Simulation summary

Y<sub>2</sub>Ir<sub>3</sub>CuSi<sub>4</sub> (P-4m2, no. 115)
functional: r²SCAN
nearest neighbours (Ir–Si): 2.36 Å
nearest neighbours (Cu–Si): 2.42 Å
nearest neighbours (Y–Ir): 3.12 Å

CoIr<sub>6</sub>Pt (C2/m, no. 12)
functional: r²SCAN
nearest neighbours (Ir–Ir): 2.64 Å
nearest neighbours (Co–Ir): 2.65 Å
nearest neighbours (Ir–Pt): 2.71 Å

Sc<sub>5</sub>Bi<sub>4</sub>Te (I4/m, no. 87)
functional: r2SCAN+rVV10
nearest neighbours (Sc–Bi): 2.97 Å
nearest neighbours (Sc–Te): 2.98 Å

Rb<sub>2</sub>Mg<sub>3</sub>S<sub>4</sub> (Ibam, no. 72)
functional: r2SCAN+rVV10
nearest neighbours (Mg–S): 2.42 Å
nearest neighbours (Rb–S): 3.45 Å

CoRh<sub>6</sub>Zn (C2/m, no. 12)
functional: r²SCAN
nearest neighbours (Rh–Rh): 2.62 Å
nearest neighbours (Co–Rh): 2.65 Å
nearest neighbours (Rh–Zn): 2.66 Å

PuP<sub>2</sub>IO<sub>8</sub> (C2/m, no. 12)
functional: r²SCAN
nearest neighbours (P–O): 1.52 Å
nearest neighbours (I–O): 2.08 Å
nearest neighbours (Pu–O): 2.22 Å

Y<sub>5</sub>IrS<sub>4</sub> (I4/mmm, no. 139)
functional: r²SCAN
nearest neighbours (Y–Ir): 2.72 Å
nearest neighbours (Y–S): 2.78 Å

VNiIr<sub>6</sub> (Fmmm, no. 69)
functional: r²SCAN
nearest neighbours (Ir–Ir): 2.62 Å
nearest neighbours (Ni–Ir): 2.66 Å
nearest neighbours (V–Ir): 2.66 Å

Hg<sub>6</sub>As<sub>2</sub>Br<sub>2</sub>Cl (P-1, no. 2)
functional: r2SCAN+rVV10
nearest neighbours (As–As): 2.46 Å
nearest neighbours (Hg–As): 2.51 Å
nearest neighbours (Hg–Br): 2.57 Å
nearest neighbours (Hg–Hg): 2.79 Å
nearest neighbours (Hg–Cl): 2.85 Å

Rb<sub>2</sub>SnO<sub>3</sub> (Cmcm, no. 63)
functional: r²SCAN
nearest neighbours (Sn–O): 1.94 Å
nearest neighbours (Rb–O): 2.80 Å

Y<sub>3</sub>NiPt<sub>8</sub> (Cm, no. 8)
functional: r²SCAN
nearest neighbours (Pt–Pt): 2.65 Å
nearest neighbours (Ni–Pt): 2.75 Å
nearest neighbours (Y–Ni): 2.82 Å
nearest neighbours (Y–Pt): 2.88 Å

C<sub>6</sub>H<sub>8</sub>N<sub>2</sub>O<sub>2</sub>S (P-1, no. 2)
functional: r2SCAN+rVV10
nearest neighbours (H–N): 1.03 Å
nearest neighbours (C–H): 1.09 Å
nearest neighbours (C–O): 1.22 Å
nearest neighbours (C–N): 1.36 Å
nearest neighbours (C–S): 1.65 Å